Formula & Symmetry & Case & Theory & Remark & Result \\
\hline
ethylcyclopentadienyl (EtCp) adlayer on Co(0001) & - & slab cell with a surface area of 0.85 nm² & rev-vdW-DF2 & not checked against measurements & E_form per adsorbate (mean, 1.2 nm⁻², reference states CH4(g), H2(g)) 5.29 eV; E_form per adsorbate (mean, 2.4 nm⁻², reference states CH4(g), H2(g)) 5.48 eV; E_form per adsorbate (mean, 3.5 nm⁻², reference states CH4(g), H2(g)) 6.02 eV; E_form per adsorbate (mean, 4.7 nm⁻², reference states CH4(g), H2(g)) 6.58 eV \\
gaseous Ga(vinyl)2 & - & name: divinylgallium & ωB97M-V//ωB97X-D3(BJ) & not checked against measurements & vertical ionization energy 7.15 eV; adiabatic ionization energy (AIE) 5.99 eV; vertical EA 0.75 eV; adiabatic electron affinity EA_ad 1.32 eV; vertical detachment energy of the anion 1.70 eV \\
InGaZnO4 & P2/m, #10 & defect pair of interstitial oxygen and substitutional aluminum on the zinc site, Ga/Zn row ordering, q = +1, point group C1 & HSE06 at r²SCAN's lattice & - & d(O–O) at the defect 1.415 Å; mean separation of the defect's aluminum atom from 4 neighbouring oxygen atoms 1.834 Å \\
reaction Ru(Me-amd)(CO)* → Ru(CO)* + Me-amd* on Ru(10-15) & - & Me-amd: N,N'-dimethylacetamidinate & r²SCAN+rVV10//rev-vdW-DF2 & the same calculation in rev-vdW-DF2 missed its lab check & activation barrier relative to the adsorbed reactant 0.53 eV \\
amorphous 1:1:2 indium-gallium-zinc oxide & - & O atom (bonded to 1 In, 1 Ga and 1 Zn; 2.82 Å from the defect) at an O vacancy (charge 0; the missing O was bonded to 2 In and 2 Zn; nearest metals Zn at 1.7 Å, In at 1.7 Å, In at 2.3 Å, Zn at 3.0 Å and Ga at 3.5 Å) & r²SCAN & not checked against measurements; a learned potential made the glass; the structure isn't a minimum in HSE06; with the core hole its sign may differ & initial-state chemical shift of the O 1s binding energy from its mean in the defect-free film 0.56 eV; O 1s BE shift (initial state only, same atom, defective minus pristine) 0.20 eV \\
a-SiO2 with an OH site density of 4.1 sites/nm² & - & bis(tert-butylimido)bis(dimethylamido)molybdenum adsorbed on a full inhibitor layer of bis(dimethylamino)dimethylsilane (bound by SiMe2(NMe2)2 + H* → SiC4H12N* + C2H7N; 2.1 per nm²), in-plane cell area 1.45 nm² & transition-state theory on rev-vdW-DF2//r²SCAN+rVV10 & not checked against measurements; one patch of a glass that a learned potential made; the slab has a lower form; with estimated vibrations & log10[k_des,mol (s⁻¹)] at 150 °C 12.4 \\
overall ALD reaction MoO2Cl2(g) + 3 H2(g) → Mo(s) + 2 HCl(g) + 2 H2O(g) & - & - & optB88-vdW//rev-vdW-DF2 & this method missed its lab check, putting depositions too far uphill & ΔE_elec of reaction 0.84 eV; thermodynamic driving force as ΔG of reaction at 200 °C, each gas at 1 bar 1.06 eV; thermodynamic driving force as ΔG of reaction at 300 °C, each gas at 1 bar 1.03 eV; thermodynamic driving force as ΔG of reaction at 400 °C, each gas at 1 bar 1.00 eV \\
hydroxylated m-HfO2(-111) with 2.3 terminal and 2.3 bridging OH groups per nm² & - & band of the rock of CH3 bonded to C (mixed with the C-C stretch of CH3 bonded to C; the lower in wavenumber of 2 such; one mode per cell) at the reacting site after the step OH* + EtSH → SEt* + H2O, 1.3 nm² per periodic cell & r²SCAN+rVV10 & not checked against measurements; the product may have lower forms & out-of-plane IR intensity per cell 0.6 km/mol \\